Simulation summary

At the DFT-PBEsol level, YInSe2 in R3m shows a lowest zone-center optical phonon frequency (negative if imaginary) of 48.63 cm^-1. At the PET-OMat-S (machine-learned potential) level, VPtGa in I4mm shows a lowest zone-center optical phonon frequency (negative if imaginary) of 106.0 cm^-1. At the PET-OMat-S (machine-learned potential) level, La2AuGe in Fm-3m shows a lowest zone-center optical phonon frequency (negative if imaginary) of 43.47 cm^-1. At the PET-MAD-S 1.6 (machine-learned potential) level, WPd12 in Im-3 shows a lowest zone-center optical phonon frequency (negative if imaginary) of 89.75 cm^-1. According to PET-MAD-S 1.6+D3(BJ) (machine-learned potential), LaOAt in P4/nmm has a lowest zone-center optical phonon frequency (negative if imaginary) of 46.71 cm^-1. According to DFT-PBEsol, Ir4Rh4Ni in I4/mmm has a lowest zone-center optical phonon frequency (negative if imaginary) of 129.0 cm^-1. At the PET-OMAD-S (machine-learned potential) level, Ti3V2C5 in C2/m shows a lowest zone-center optical phonon frequency (negative if imaginary) of 229.0 cm^-1. According to Stillinger-Weber (force field), Zn6S5Te in C2 has a lowest zone-center optical phonon frequency (negative if imaginary) of 94.54 cm^-1. According to PET-MAD-S 1.6 (machine-learned potential), YPt2In in P21/m has a lowest zone-center optical phonon frequency (negative if imaginary) of 53.96 cm^-1. At the DFT-PBEsol level, CaPd2Au4 in I4/mmm shows a lowest zone-center optical phonon frequency (negative if imaginary) of 46.86 cm^-1. According to DFT-PBEsol, InGa4P4Sb in Imm2 has a lowest zone-center optical phonon frequency (negative if imaginary) of 31.03 cm^-1. At the PET-OMat-S (machine-learned potential) level, AuAgSn2 in P21/m shows a lowest zone-center optical phonon frequency (negative if imaginary) of 33.64 cm^-1.